First-principles data

Task: estimate the r2SCAN+rVV10 with HSE06 band edges result for monoclinic La2SiO5(010)/hexagonal MoS2(0001).
Answer: valence band offset Ev(La2SiO5) − Ev(MoS2) -1.32 eV and conduction band offset Ec(La2SiO5) − Ec(MoS2) 3.47 eV

Task: estimate the r2SCAN+rVV10 result for SiH/In2Se3-oct bilayer (remark: unreliable, as it has next to no gap).
Answer: adhesion energy 8.31 meV/Å^2, vdW gap width 2.71 angstrom and interface dipole potential step -0.213 eV

Task: estimate the r2SCAN+rVV10 with HSE06 band edges result for a cubic TbHg(110) contact on cubic In2O3(110) (remark: this method failed a lab check: a barrier's change between two metals on one substrate; 4f levels left out).
Answer: electron injection barrier -0.359 eV and hole injection barrier 2.96 eV

Task: estimate the r2SCAN+rVV10 result for C2/m MgMoO4(110) on R3m InSe(0001).
Answer: W_sep 0.254 J/m2, closest atomic contact across the interface 3.22 angstrom and interfacial dipole energy 0.0662 eV